Task: estimate the PBE0-D3(BJ) result for gaseous Co(CO)4 (10 Pa in 100 Pa N<sub>2</sub>) (remark: not checked against measurements).
Answer: log10 of the equilibrium fraction of formula units that are monomers (100 °C) 0.0, log10 of the equilibrium fraction of formula units that are monomers (200 °C) 0.0, log10 of the equilibrium fraction of formula units that are monomers (300 °C) 0.0 and log10 of the equilibrium fraction of formula units that are monomers (400 °C) 0.0

Q: What does r²SCAN-D4//PBE0-D3(BJ) give for gaseous AlCl3 (10 Pa in 100 Pa N<sub>2</sub>) (remark: not checked against measurements)?
A: The log10 of the equilibrium fraction of formula units that are monomers (100 °C) is -2.9, the log10 of the equilibrium fraction of formula units that are monomers (200 °C) is -0.9, the log10 of the equilibrium fraction of formula units that are monomers (300 °C) is 0.0 and the log10 of the equilibrium fraction of formula units that are monomers (400 °C) is 0.0.

Task: estimate the CCSD(T)//PBE0-D3(BJ) result for gaseous Cu(Me-amd) (10 Pa in 100 Pa of N2, Me-amd: N,N'-dimethylacetamidinate) (remark: not checked against measurements).
Answer: log10 of the equilibrium fraction of formula units that are monomers (100 °C) -23.2, log10 of the equilibrium fraction of formula units that are monomers (200 °C) -16.6, log10 of the equilibrium fraction of formula units that are monomers (300 °C) -12.4 and log10 of the equilibrium fraction of formula units that are monomers (400 °C) -9.4

Q: What does ωB97M-V//PBE0-D3(BJ) give for gaseous RuCl2(CO)3 (10 Pa in 100 Pa N<sub>2</sub>) (remark: not checked against measurements)?
A: The log10 of the equilibrium fraction of formula units that are monomers (100 °C) is -8.3, the log10 of the equilibrium fraction of formula units that are monomers (200 °C) is -4.9, the log10 of the equilibrium fraction of formula units that are monomers (300 °C) is -2.7 and the log10 of the equilibrium fraction of formula units that are monomers (400 °C) is -1.2.

Task: estimate the CCSD(T)//PBE0-D3(BJ) result for gaseous MoO2F2 (10 Pa in 100 Pa N<sub>2</sub>) (remark: not checked against measurements).
Answer: log10 of the equilibrium fraction of formula units that are monomers (100 °C) 0.0, log10 of the equilibrium fraction of formula units that are monomers (200 °C) 0.0, log10 of the equilibrium fraction of formula units that are monomers (300 °C) 0.0 and log10 of the equilibrium fraction of formula units that are monomers (400 °C) 0.0

Q: What does ωB97M-V//PBE0-D3(BJ) give for gaseous CoCl2 (10 Pa in 100 Pa N<sub>2</sub>) (remark: not checked against measurements; spin-contaminated; a ground state's spin is unsure)?
A: The log10 of the equilibrium fraction of formula units that are monomers (100 °C) is -3.1, the log10 of the equilibrium fraction of formula units that are monomers (200 °C) is -1.2, the log10 of the equilibrium fraction of formula units that are monomers (300 °C) is -0.1 and the log10 of the equilibrium fraction of formula units that are monomers (400 °C) is 0.0.

Q: What does CCSD(T)//PBE0-D3(BJ) give for gaseous Al(CH3)3 (10 Pa in 100 Pa N<sub>2</sub>) (remark: not checked against measurements)?
A: The log10 of the equilibrium fraction of formula units that are monomers (100 °C) is 0.0, the log10 of the equilibrium fraction of formula units that are monomers (200 °C) is 0.0, the log10 of the equilibrium fraction of formula units that are monomers (300 °C) is 0.0 and the log10 of the equilibrium fraction of formula units that are monomers (400 °C) is 0.0.

Task: estimate the r²SCAN-D4//PBE0-D3(BJ) result for gaseous MoO2Cl2 (10 Pa in 100 Pa of N2) (remark: not checked against measurements).
Answer: log10 of the equilibrium fraction of formula units that are monomers (100 °C) 0.0, log10 of the equilibrium fraction of formula units that are monomers (200 °C) 0.0, log10 of the equilibrium fraction of formula units that are monomers (300 °C) 0.0 and log10 of the equilibrium fraction of formula units that are monomers (400 °C) 0.0